Simulation summary

DFT-HSE06 run on TaSb₃O₇ (No. 20) finished: theoretical direct band gap = 2.14 eV, bandgap calculated with spin–orbit coupling (SOC) = 1.99 eV, density = 6.61 g/cc, decomposition energy (negative if stable) = 165 meV per atom
DFT-HSE06 run on Cu₈Ti₁₅IrO₄₀ (No. 1) finished: formation energy = -2.40 eV atom⁻¹
r²SCAN+rVV10 run on Hg4CdSe4S (I-4m2) finished: density = 7.44 g/cc, decomposition energy (negative if stable) = 42 meV per atom, E_coh = 2.14 eV atom⁻¹, total density of states (TDOS) at EF = 0.00 per eV per atom
HSE06+D3 run on Cs₂TeO₄ (No. 62) finished: magnetization M = 0.00 μ_B/atom
DFT-r2SCAN run on Mg₄TiN₄ (No. 2) finished: formation energy = -1.17 eV atom⁻¹
DFT-r2SCAN run on MgGaAl (No. 62) finished: mean atomic volume = 18.3 Å³ per atom
DFT-r2SCAN run on Ti₂CuSi₂ (No. 128) finished: theoretical band gap Eg = 0.00 eV
r²SCAN+rVV10 run on ZrTi₂ (No. 191), (30-31)-oriented surface finished: vacuum work function = 3.30 eV
DFT-r2SCAN run on Ba₂AgAl₇ (No. 115) finished: incompressibility = 55 GPa
HSE06, as a correction to r²SCAN+rVV10 run on BiCdSe₂Br (No. 62), (101)-oriented surface finished: HSE06 ionization potential = 6.49 eV, EA (HSE06) = 4.29 eV
r²SCAN+rVV10 run on orthorhombic LiInS₂ finished: modulus of elasticity in shear = 17 GPa, Young modulus = 46 GPa
DFT-r2SCAN run on Ti₃Re₂In (No. 123) finished: density = 10.70 g/cc, decomposition energy (negative if stable) = -10 meV per atom, E_coh = 5.70 eV atom⁻¹, total density of states (TDOS) at EF = 0.55 per eV per atom